Simulation summary

[hybrid DFT (HSE06)] Cs2Pa2USe6 [C2/m]: theoretical band gap = 0.0 eV
[r2SCAN+U shifted to the HSE06 gap] CaFeSi4O10 [P4/ncc]: refractive index at 589 nm (across c) = 1.63, refractive index at 589 nm (along c) = 1.64